Simulation summary

Task: estimate the PET-MAD-S 1.6 (machine-learned potential) result for trigonal NbSi4C5 in No. 156.
Answer: bulk modulus 204 GPa